Computed values

We ran PBEsol on a neutral missing Fe atom (v_Fe) (site 4 of 5) in Co1 Fe7 (No. 47) (32-atom cell) and found that its density of states within about 0.4 eV of the Fermi level is 0.928 states/eV per atom, its spin polarisation near the Fermi level is 15.92 %, its net spin moment of the cell is 68.03 μB and its largest spin moment on one atom is 2.519 μB.

We ran DD-PBE0 on a neutral Li vacancy in LiBH4 (Ama2) (48-atom cell) and found that its largest spin moment on one atom is 0.076 μB.

We ran DD-RSH-CAM on a neutral missing O atom (v_O) (site 4 of 4) in K1 La2 O6 Ta1 (No. 12) (40-atom cell) and found that its calculated widest gap near the Fermi level is 3.900 eV and its calculated gap between filled and empty levels is 2.739 eV.

When neutral antisite Au on the Sn sublattice (Au_Sn) (4-fold site) in Au1 Pd6 Sn12 (No. 148) (38-atom cell, from the pure elements) is calculated with MS-PBEl (remark: doubtful: it includes the strain energy of another functional's geometry), the formation energy is 0.5 eV.

We ran r2SCAN on a neutral Ge vacancy (next to 6 Pt and 2 Si) in Pt7PdGe2Si6 (Pm) (32-atom cell, from the pure elements) and found that its formation energy is 0.5 eV.

We ran PBEsol on F6 Li1 Pd1 Rb1(11-20) (No. 149) (10.5 Å film) (remark: doubtful: the gap is so narrow that the bands may be crossed or inverted) and found that its calculated band gap is 0.1 eV.

We ran r2SCAN on the (11-20) surface of Zr3MoAl2N2 (P3m1) (4.8 Å film) and found that its density of states within about 0.2 eV of the Fermi level is 0.537 states/eV per atom.

We ran PET-MAD-S 1.6 (machine-learned potential) on a C substitutional on N (C_N) in N2 Sc3 (No. 164) (1 in 14) and found that its substitution energy is 2.5 eV.

When Co1 Fe3 La4 N4 Sn4 (No. 121) is calculated with MACE-MPA-0 (machine-learned potential), the volume is 18 Å³ per atom.

When a Hg substitutional on Zn (Hg_Zn) in At4 Au2 Zn1 (No. 111) (1 in 4) is calculated with r2SCAN, the lattice constant a is 6.596 Å, the lattice constant c is 6.203 Å, the mean distance from the doped site to its 4 nearest neighbours is 2.939 Å and the change in volume per atom is 1.176 %.

When CrB-type NbB(100) (No. 63) (6.6 Å film) is calculated with r2SCAN+D3(BJ)-ATM, the surface energy is 4.3 J/m².

We ran PBEsol on Ag4 Ca1 P2 (No. 136) (remark: without LO-TO splitting) and found that its highest zone-center phonon is 303 cm⁻¹.